At the DFT-HSE06 level, monoclinic Ba2CoO4 in P21/c shows an ε_inf of 4.12, a real part of the refractive index of 2.03, an optical birefringence of 0.085, a reflectance in the transparent region below the gap of 0.115 and an electronic polarizability αe of 14.5 Å³ per formula unit.
According to DFT-HSE06, BaN in C2/m has an ε_inf of 7.16, a real part of the refractive index of 2.68, an optical birefringence of 0.374, a reflectance in the transparent region below the gap of 0.208 and an electronic polarizability αe of 7.70 Å³ per formula unit.
According to DFT-HSE06, orthorhombic Mg3N4W in Pmn21 has an ε_inf of 4.45, a real part of the refractive index of 2.11, an optical birefringence of 0.073, a reflectance in the transparent region below the gap of 0.127 and an electronic polarizability αe of 13.1 Å³ per formula unit.
According to DFT-r2SCAN, cubic H6RuSr2 in Fm-3m has an ε_inf of 4.00, a lattice contribution to the permittivity ε_latt of 5.83, a real part of the refractive index of 2.00, an optical birefringence of 0.000, a reflectance in the transparent region below the gap of 0.111 and an electronic polarizability αe of 13.1 Å³ per formula unit.
According to DFT-HSE06, monoclinic Al7InN8 in Cm has an ε_inf of 4.40, a real part of the refractive index of 2.10, an optical birefringence of 0.042, a reflectance in the transparent region below the gap of 0.125 and an electronic polarizability αe of 22.3 Å³ per formula unit.
According to DFT-r2SCAN, orthorhombic S5Sr2TeZn in Cmc21 (remark: has imaginary modes) has an ε_inf of 7.97, a real part of the refractive index of 2.82, an optical birefringence of 0.565, a reflectance in the transparent region below the gap of 0.228, an electronic polarizability αe of 36.0 Å³ per formula unit and a maximum polar-mode LO frequency ωLO of 341 1/cm.
At the r2SCAN and r2SCAN+rVV10 level, monoclinic iodosyl sulfate in C2/c shows an ε_inf of 4.82, a lattice contribution to the permittivity ε_latt of 21.9, a real part of the refractive index of 2.19, an optical birefringence of 0.722, a reflectance in the transparent region below the gap of 0.140 and an electronic polarizability αe of 19.1 Å³ per formula unit.
At the DFT-HSE06 level, triclinic Cu5O13Sc5 in P1 shows an ε_inf of 6.62, a real part of the refractive index of 2.57, an optical birefringence of 0.710, a reflectance in the transparent region below the gap of 0.194 and an electronic polarizability αe of 41.3 Å³ per formula unit.
At the DFT-HSE06 level, Al9CrO12(BO3)2 in P1 shows an ε_inf of 2.65, a real part of the refractive index of 1.63, an optical birefringence of 0.038, a reflectance in the transparent region below the gap of 0.057 and an electronic polarizability αe of 28.1 Å³ per formula unit.
At the DFT-r2SCAN level, SrBi2Al2O7 in R32 shows an ε_inf of 3.43, a lattice contribution to the permittivity ε_latt of 8.10, a real part of the refractive index of 1.85, an optical birefringence of 0.144, a reflectance in the transparent region below the gap of 0.089 and an electronic polarizability αe of 21.3 Å³ per formula unit.
At the DFT-HSE06 level, trigonal Cr4Ga2O9 in P-3c1 shows an ε_inf of 4.74, a real part of the refractive index of 2.18, an optical birefringence of 0.007, a reflectance in the transparent region below the gap of 0.137 and an electronic polarizability αe of 19.3 Å³ per formula unit.
According to DFT-HSE06, Ca2MgPN in P4/mmm has an ε_inf of 8.35, a real part of the refractive index of 2.89, an optical birefringence of 0.377, a reflectance in the transparent region below the gap of 0.236 and an electronic polarizability αe of 15.8 Å³ per formula unit.
According to r2SCAN and r2SCAN+rVV10, trigonal CaBr2·6H2O in P321 has an ε_inf of 2.58, a lattice contribution to the permittivity ε_latt of 4.25, a real part of the refractive index of 1.60, an optical birefringence of 0.046, a reflectance in the transparent region below the gap of 0.054 and an electronic polarizability αe of 18.0 Å³ per formula unit.
At the r2SCAN and r2SCAN+rVV10 level, HgCd4S5 in R3m shows an ε_inf of 6.19, a lattice contribution to the permittivity ε_latt of 4.74, a real part of the refractive index of 2.49, an optical birefringence of 0.048, a reflectance in the transparent region below the gap of 0.182 and an electronic polarizability αe of 38.0 Å³ per formula unit.
At the DFT-HSE06 level, monoclinic CaO8V4 in C2/m shows an ε_inf of 4.54, a real part of the refractive index of 2.13, an optical birefringence of 0.714, a reflectance in the transparent region below the gap of 0.131 and an electronic polarizability αe of 21.3 Å³ per formula unit.
According to DFT-HSE06, trigonal MnSe2Zn in P3m1 has an ε_inf of 5.70, a real part of the refractive index of 2.39, an optical birefringence of 0.009, a reflectance in the transparent region below the gap of 0.168 and an electronic polarizability αe of 13.9 Å³ per formula unit.
At the r2SCAN+U and HSE06 level, CaV4O10 in Pmm2 shows an ε_inf of 4.03, a lattice contribution to the permittivity ε_latt of 8.07, a real part of the refractive index of 2.01, an optical birefringence of 0.267, a reflectance in the transparent region below the gap of 0.112 and an electronic polarizability αe of 23.3 Å³ per formula unit.
At the DFT-r2SCAN level, rhombohedral potassium hexahydroxoplumbate(IV) in R-3 shows an ε_inf of 2.91, a lattice contribution to the permittivity ε_latt of 4.36, a real part of the refractive index of 1.70, an optical birefringence of 0.046, a reflectance in the transparent region below the gap of 0.068 and an electronic polarizability αe of 15.2 Å³ per formula unit.
At the DFT-HSE06 level, trigonal AlF6LiPd in P-31c shows an ε_inf of 2.34, a real part of the refractive index of 1.53, an optical birefringence of 0.010, a reflectance in the transparent region below the gap of 0.044 and an electronic polarizability αe of 7.22 Å³ per formula unit.
According to DFT-HSE06, jarandolite B3CaH3O7 has an ε_inf of 2.55, a real part of the refractive index of 1.60, an optical birefringence of 0.052, a reflectance in the transparent region below the gap of 0.053 and an electronic polarizability αe of 9.86 Å³ per formula unit.
At the DFT-HSE06 level, monoclinic Ca2GaNbO6 in C2/m shows an ε_inf of 4.16, a real part of the refractive index of 2.04, an optical birefringence of 0.018, a reflectance in the transparent region below the gap of 0.117 and an electronic polarizability αe of 14.1 Å³ per formula unit.
At the DFT-r2SCAN level, rhombohedral BiMgO3 in R-3 shows an ε_inf of 6.02, a lattice contribution to the permittivity ε_latt of 15.8, a real part of the refractive index of 2.45, an optical birefringence of 0.018, a reflectance in the transparent region below the gap of 0.177 and an electronic polarizability αe of 10.1 Å³ per formula unit.
At the DFT-HSE06 level, Cs2Mg(H2P2O7)2·2H2O in P-1 shows an ε_inf of 2.27, a real part of the refractive index of 1.51, an optical birefringence of 0.036, a reflectance in the transparent region below the gap of 0.041 and an electronic polarizability αe of 27.6 Å³ per formula unit.
According to DFT-HSE06, trigonal AgF6IrZn in P-31c has an ε_inf of 2.53, a real part of the refractive index of 1.59, an optical birefringence of 0.072, a reflectance in the transparent region below the gap of 0.052 and an electronic polarizability αe of 10.4 Å³ per formula unit.